Computed values

## shorted MIM capacitor with a wurtzite AlN(0001) dielectric and Pt(111) electrodes, 8 cation planes thick, fcc Pt strained to fit the film, abrupt single-domain model, with 1/3 H added for each outermost cation at its top interface, polarized away from the top interface, at the interface that the polarization points away from
r2SCAN+rVV10 results
remark: not checked against measurements; an electrode reconstructed
maximum height of the film's N atoms above its outermost cation plane: 0.58 Å